GGA-PBEsol predicts that Sn2PbSi (C2) (at the lattice parameters of Sn2GeSi) has a frequency of the lowest Γ-point optical mode (negative values denote imaginary frequencies) of -43.20 cm^-1.

r²SCAN gives FeV (Pm-3m) (-3% isotropic strain within the (001) plane) (remark: doubtful) a frequency of the lowest Γ-point optical mode (negative values denote imaginary frequencies) of 214.1 cm^-1.